DFT results

Calculations on Nb_N defect in a freestanding h-BN monolayer with r2SCAN+rVV10 yield a thermodynamically stable charge state with the Fermi level at mid-gap of 0.00 e. Calculations on substitutional Cd on the W site in freestanding 2H-WS2 monolayer with rev-vdW-DF2 yield a thermodynamically stable charge state with the Fermi level at mid-gap of 0.00 e.